First-principles data

formula & space group & case & theory & remark & result \\
\hline
TaVC2 (tantalum vanadium carbide) & No. 166 & - & AM05 & - & density of states N(E) averaged over approximately EF ± 0.2 eV 0.397 states/eV per atom; mean carrier speed at the Fermi energy 5.026 10⁵ m/s \\
Cs4BiTaCl12 (cesium bismuth tantalum chloride) & No. 166 & biaxially strained by -1% in the (0001) plane & PBE0@PBE & - & theoretical band-gap energy 3.00 eV \\
CoFePt6 intermetallic & No. 139 & - & PBEsol & - & average volume per atom 14.2 Å³ per atom \\
CaCdO6Si2 & No. 15 & - & PBEsol & - & low-frequency dielectric constant 9.7 \\
Ta & No. 225 & - & LDA & - & density of states N(E) averaged over approximately EF ± 0.2 eV 1.201 states/eV per atom; mean carrier speed at the Fermi energy 5.889 10⁵ m/s; energy relative to bcc 295.5 meV/atom \\
LuRuB (lutetium ruthenium boride) & No. 189 & biaxially strained by -1% in the (0001) plane & PBEsol & - & average volume per atom 13.6 Å³ per atom \\
ZrHfO4 & P-4m2 & on the lattice of ZrTiO4 & PBE & - & mean distance to the closest neighbouring atom 2.049 Å; mean distance d_avg of the 4 nearest atoms from the Hf site 2.044 Å \\
TaNbW2 intermetallic & No. 12 & C2/m ordered phase, 44% dissimilar pairs & revPBE & doubtful: it includes the strain energy of another functional's geometry & enthalpy of formation -0.04 eV/atom \\